Computed values

| Crystal | Theory | Remark | Specific heat capacity in the harmonic approximation at 500 K [J g⁻¹ K⁻¹] | Specific heat capacity in the harmonic approximation at 600 K [J g⁻¹ K⁻¹] |
|---|---|---|---|---|
| amorphous Sn47Ga25Zn23In5 oxide | r²SCAN+rVV10 | a learned potential made the glass | 0.487 | 0.503 |